| Compound | Space group | System | Functional | Mean O–Ga distance over 3 neighbors of the defect O atom in a 64-site cell with one k-point [Å] | Total spin magnetic moment [μ_B] |
|---|---|---|---|---|---|
| zinc-blende GaAs | F-43m | O on As's site next to Sn on Ga's site, charge 0, C3v symmetry | r²SCAN | 2.003 | 0 |